Calculated properties

crystal & method & remark & migration barrier of the Zn interstitial or interstitialcy (along [11-1]) [eV] \\
\hline
grain boundary diffusion of Zn along the Σ3(112)[1-10] symmetric tilt boundary of fcc Rh & r2SCAN meta-GGA & this method missed its lab check; may depend on the cell's width & 1.28 \\